monoclinic PdPt3GeSi3 (space group Pm, no. 6), +1% uniaxial strain along [010]
functional: r2SCAN
mean atomic volume: 15.4 A^3/atom